- beta-AlF6K3 in #87: HSE06 theoretical energy band gap 8.7 eV
- Heusler GaMnRu2 in #225: PBE+D3 ΔHf -0.3 eV per atom